Formula & Symmetry & Case & Functional & Remark & Result \\
\hline
Ru & P63/mmc & free-standing 2.99 nm thick (0001) film, 14 atomic layers, 300 K, current along [1-100] & RPBE on rescaled r²SCAN geometries & not checked against measurements & ballistic conductance per width 56.3 G₀/nm; ballistic conductance per cross-sectional area 1.45 ×10¹⁵ S/m²; ratio to the bulk's ballistic conductance per area 1.05; ratio to the bulk's conductivity (at the same constant relaxation time) 0.920 \\
amorphous 2:1:1 indium-gallium-zinc oxide & - & O atom (bonded to 1 In and 3 Zn; 3.74 Å from the defect) at an O vacancy (charge 0; the missing O was bonded to 2 In and 1 Ga; nearest metals Ga at 1.6 Å, In at 1.7 Å, In at 2.2 Å, Zn at 3.8 Å and In at 3.9 Å) & r²SCAN & such values missed their lab check; a learned potential made the glass & quadrupole coupling C_Q of ¹⁷O 4.39 MHz; field-gradient asymmetry η 0.54 \\
H interstitial close to the Si(001)/Si4O5N2 interface & - & depth 5.5 Å in Si (interface 1), bonded to 2 Si in charge state +1 and to 1 Si in charge state -1 & HSE06 & one site in one model; a metastable level; its depth differs with its charge; this method missed its lab check & transition level above valence band of Si (0/-1) 0.76 eV; transition level below conduction band of Si (0/-1) 0.36 eV; transition level above valence band of amorphous Si4O5N2 (0/-1) 3.27 eV; transition level below conduction band of amorphous Si4O5N2 (0/-1) 2.73 eV \\
reaction InBrI(g) + e⁻ → InBr⁻(g) + I(g) & - & - & B2GP-PLYP-D3(BJ)//ωB97X-D3(BJ) & not checked against measurements & thermochemical threshold energy at 0 K 0.40 eV \\
a free-standing (100) film of 6 cation layers cut from non-polar orthorhombic (Pbcn) Hf0.5Zr0.5O2 & - & indexed on a 4.9 × 5.7 × 5.2 Å cell, Hf and Zr in alternate planes, in-plane lattice relaxed, with areas as cut, bare & r²SCAN+rVV10 & not checked against measurements & lower principal in-plane strain from the bulk's lattice (positive if tensile) 1.60 %; higher principal in-plane strain from the bulk's lattice (positive if tensile) 3.05 %; energy gained by relaxing the in-plane lattice 19.8 meV per cation \\
wurtzite GaN with In on 16.7% of the cation sites & - & (0001) film at +3% biaxial strain, one quasi-random Ga40In8N48 cell, single domain & r²SCAN & the same calculation in r2SCAN+rVV10 missed its lab check & piezoelectric constant d33,f of a clamped film (along its normal) 4.07 pm/V \\
isolated Ru adatom at the A-type step (square microfacet) of Rh(111) & - & - & PBEsol & functionals disagree on its spin & energy at the step's foot relative to the terrace -1.329 eV \\
gas-phase reaction of Ir(acac)(CO)2 with SiH2I2 to give IrI(CO)2 and SiH2IOC(CH3)(CHC(CH3)(O)) by ligand exchange & - & acac: acetylacetonate & transition-state theory with Eckart tunneling on PW6B95-D3(BJ)//ωB97X-D3(BJ) & not checked against measurements & log10 of the rate constant in cm³ molecule⁻¹ s⁻¹ (100 °C, high-pressure limit) -25.4; log10 of the rate constant in cm³ molecule⁻¹ s⁻¹ (200 °C, high-pressure limit) -23.4; log10 of the rate constant in cm³ molecule⁻¹ s⁻¹ (300 °C, high-pressure limit) -22.0; log10 of the rate constant in cm³ molecule⁻¹ s⁻¹ (400 °C, high-pressure limit) -21.1 \\
amorphous Al2O3 with 7.2 OH/nm² & - & MoF6 adsorbed on a full inhibitor layer of butylphosphonic acid (bound by BuPO3H2 + OH* → PC4H10O3* + H2O; 5.4 per nm²), less one molecule per cell,, 1.11 nm² periodic slab, gas held at 10 Pa & transition-state theory on optB88-vdW//r²SCAN+rVV10 & not checked against measurements; one patch of a glass that a learned potential made; the reference layer relaxed to a lower form; the slab has a lower form; with estimated vibrations & log10 of the equilibrium fractional coverage by the intact molecule, ignoring reactions (400 °C) -5.6 \\
Si-Si bond cleavage in SiH2(OH)-SiH3 (a cluster model of silicon) by OH⁻ in aqueous solution & - & extra explicit waters: 3, etchant: 1 M, mechanism: associative & r²SCAN-D4/SMD//B3LYP-D4 & this method missed its lab check & Gibbs energy of the product complex relative to the separated reactants (25 °C) -110.3 kJ/mol \\
amorphous Ga-Zn-O with Ga:Zn = 1:5 & - & Zn atom (bonded to 5 O; 3.78 Å from the defect) at an O vacancy (charge 0; the missing O was bonded to 4 Zn; nearest metals Zn at 1.4 Å, Zn at 1.9 Å, Zn at 1.9 Å, Ga at 3.3 Å and Zn at 3.5 Å) & HSE06 on r²SCAN geometries & such values missed their lab check; a learned potential made the glass & quadrupole coupling C_Q of ⁶⁷Zn -17.6 MHz \\
clean W(110) & - & C atom (bonded to H and 2 C, and to 2 W of the surface; one of 2 alike) of intact adsorbed pyrrole, areal coverage of 0.88 per square nanometer & PBEsol ΔSCF on r²SCAN+rVV10 geometries & its lab check passed, but had no case like this & core-level C 1s binding energy (from the Fermi level, calibrated to one measured line) 284.49 eV \\
the gas-phase oxidative addition Ir(Me-amd)(CO)2 + NH3 → IrH(Me-amd)(NH2)(CO)2 & - & Me-amd: N,N'-dimethylacetamidinate & transition-state theory with Eckart tunneling on r²SCAN-D4//ωB97X-D3(BJ) & the same calculation in ωB97M-V missed its lab check on rates; may be far slower at low pressure & log10 of the rate constant in cm³ molecule⁻¹ s⁻¹ (100 °C, high-pressure limit) -31.7; log10 of the rate constant in cm³ molecule⁻¹ s⁻¹ (200 °C, high-pressure limit) -28.0; log10 of the rate constant in cm³ molecule⁻¹ s⁻¹ (300 °C, high-pressure limit) -25.5; log10 of the rate constant in cm³ molecule⁻¹ s⁻¹ (400 °C, high-pressure limit) -23.6 \\
gas-phase dissociative electron attachment e⁻ + CoMe → Co + CH3⁻ & - & - & ωB97M-V//ωB97X-D3(BJ) & not checked against measurements; the double hybrid and the other functionals disagree & thermochemical threshold energy at 0 K 2.56 eV \\
OH-terminated α-cristobalite SiO2(101) with 4.9 single Si-OH groups per nm² & - & band of the Si-O stretch of OH bonded to Si (mixed with the motion of the slab's own bonds; the higher in wavenumber of 2 such; one mode per cell) at the reacting site after the step O-SiH3* + H2O → O-SiH2(OH)* + H2 (earlier: SiH3(NiPr2) binds at O-H and loses NiPr2 as HNiPr2), 1.6 nm² supercell & rev-vdW-DF2 & the product may have lower forms & mean length of the stretching bonds 1.630 Å \\
amorphous 1:1:2 indium-gallium-zinc oxide & - & H atom (neighbours Ga at 1.70 Å (which has 3 O), Ga at 1.76 Å (3 O); nearest O at 2.60 and 2.73 Å) at an O vacancy holding one H (charge +1; as H on metal; the missing O was bonded to 2 Ga and 1 Zn; nearest metals Ga at 1.8 Å, Ga at 2.1 Å, Ga at 3.2 Å, Zn at 3.4 Å and Zn at 3.4 Å) & r²SCAN & such values missed their lab check, which had only other elements; a learned potential made the glass; includes a lasting rearrangement of the glass & quadrupole coupling C_Q of ²H 0.073 MHz; field-gradient asymmetry η 0.25 \\
SiF2I2 adsorbed on Si-terminated PtSi(011) (axes b < a < c) & - & - & rev-vdW-DF2 & - & F-Si bond length within the adsorbate 1.59 Å; longest Si-I bond length within the adsorbate 2.43 Å \\
the gas-phase dissociative ionization e⁻ + CClI → CI⁺ + Cl + 2 e⁻ & - & - & r²SCAN-D4//ωB97X-D3(BJ) & - & thermochemical threshold energy at 0 K 12.16 eV \\
conversion of adsorbed AlH(CH3)2F and adsorbed IrF5 into adsorbed Ir(CH3)F5 and adsorbed AlH(CH3)F on Al/Ir-terminated IrAl(110) & - & - & harmonic transition-state theory on optB88-vdW//rev-vdW-DF2 & the same calculation in rev-vdW-DF2 missed its lab check on barriers; a bond is so stretched that an adsorbate may be little more than its pieces; the barrier may be far too high, as the path may not begin at the reactant's lowest pose; only an estimate, as no saddle converged & log10 of the forward rate constant in s⁻¹ (200 °C, per site at unit coverages) -6.6; log10 of the forward rate constant in s⁻¹ (300 °C, per site at unit coverages) -3.0; log10 of the forward rate constant in s⁻¹ (400 °C, per site at unit coverages) -0.4; log10 of the backward rate constant in s⁻¹ (300 °C, per site at unit coverages) 3.5 \\
antipolar orthorhombic (Pbca) Hf0.5Zr0.5O2 with Ti on 9.38% of the cation sites & - & stress-free, one quasi-random Zr15Hf14Ti3O64 cell & r²SCAN+rVV10 & - & effective coordination number of Ti 6.4; mean bond length of Ti 2.043 Å; effective coordination number of Hf 6.9; mean bond length of Hf 2.132 Å; effective coordination number of Zr 6.8; mean bond length of Zr 2.144 Å \\
diamond cubic Si & Fd-3m & nearest-neighbor Au_Si–N_Si pair, charge -1, spin 1/2, about Cs symmetry, nucleus: Si with 4 Si at 2.31 to 2.36 Å, 3.83 Å from the atom with the most spin, mean of 2 alike & HSE06 & the isotropic part lacks core polarization & principal ²⁹Si hyperfine value (smallest in size) -16.6 MHz; principal ²⁹Si hyperfine value (middle in size) -16.7 MHz; principal ²⁹Si hyperfine value (largest in size) -24.2 MHz \\
the gas-phase dissociative ionization e⁻ + GeH3Et → GeH2Et + H⁺ + 2 e⁻ & - & - & r²SCAN-D4//ωB97X-D3(BJ) & not checked against measurements & thermochemical threshold energy at 0 K 17.08 eV \\
Ce-alloyed polar Pca2₁ ZrO2 with Ce on 6.25% of cation sites & - & (001)-oriented film, ε = +3% (biaxial), one Zr30Ce2O64 special quasirandom structure, monodomain, x1 along the long cell axis, x3 along P referenced to fluorite & r²SCAN+rVV10 & not checked against measurements & elastic constant C44 76 GPa; elastic constant C55 47 GPa; elastic constant C66 78 GPa \\
tetragonal rutile SnO2 & - & Ga_Sn center, charge 0, spin 1/2, about C2v symmetry, nucleus: O with 2 Sn at 2.19 Å and 1 Ga at 2.20 Å, with the most spin & HSE06 & - & principal ¹⁷O hyperfine value (smallest in size) 79.6 MHz; principal ¹⁷O hyperfine value (middle in size) 80.8 MHz; principal ¹⁷O hyperfine value (largest in size) -312 MHz; core-polarization part of the isotropic ¹⁷O hyperfine coupling 113 MHz \\